ωB97M-V//ωB97X-D3(BJ) predicts that the gas-phase dissociative ionization e⁻ + Mn2(CO)10 → Mn(CO)5⁺ + Mn(CO)5 + 2 e⁻ (remark: far from the other functionals; the double hybrid and the other functionals disagree) has a reaction threshold energy from thermochemistry at 0 K of 8.70 eV.

ωB97M-V//ωB97X-D3(BJ) predicts that the gas-phase dissociative ionization e⁻ + VO(OiPr) → VO⁺ + OiPr + 2 e⁻ (remark: not checked against measurements) has a reaction threshold energy from thermochemistry at 0 K of 11.29 eV.

ωB97M-V//ωB97X-D3(BJ) gives the reaction CCl2(g) + e⁻ → CCl⁻(g) + Cl(g) (remark: not checked against measurements) a reaction threshold energy from thermochemistry at 0 K of 2.19 eV.

B2GP-PLYP-D3(BJ)//ωB97X-D3(BJ) predicts that the gas-phase dissociative ionization e⁻ + SiEt → Si⁺ + C2H5 + 2 e⁻ (remark: not checked against measurements) has a reaction threshold energy from thermochemistry at 0 K of 10.73 eV.

CCSD(T)//ωB97X-D3(BJ) predicts that the dissociative attachment process e + MoF(NH2) → F⁻ + Mo(NH2) in the gas phase (remark: not checked against measurements; a structure keeps a stray imaginary mode) has a reaction threshold energy from thermochemistry at 0 K of 2.28 eV.

r²SCAN-D4//ωB97X-D3(BJ) gives the gas-phase dissociative ionization e⁻ + BH3(NHMe2) → BH3⁺ + HNMe2 + 2 e⁻ (remark: not checked against measurements) a reaction threshold energy from thermochemistry at 0 K of 13.28 eV.

r²SCAN-D4//ωB97X-D3(BJ) gives the gas-phase ion-pair formation e⁻ + GeMeBr2 → GeMeBr⁺ + Br⁻ + e⁻ (remark: not checked against measurements) a reaction threshold energy from thermochemistry at 0 K of 7.48 eV.

ωB97M-V//ωB97X-D3(BJ) gives the gas-phase dissociative ionization e⁻ + MoCp(NH2)2 → MoCp(NH2) + NH2⁺ + 2 e⁻ (remark: not checked against measurements; a ground state's spin is unsure) a reaction threshold energy from thermochemistry at 0 K of 14.29 eV.